Computed values

## 4H-silicon carbide, substitutional P on the C site, 4H, C(k) site, q = +1, defect concentration 1×10²⁰ cm⁻³, free-carrier scattering neglected
PBEsol (partly with r²SCAN force constants) + T-matrix and Boltzmann transport results
remark: the same calculation in r2SCAN missed its lab check on dopants that give free carriers; the defect's scattering is probably a little low
lattice thermal conductivity perpendicular to the c axis at room temperature: 287 W m⁻¹ K⁻¹
lattice contribution to the thermal conductivity in the c direction at room temperature: 255 W m⁻¹ K⁻¹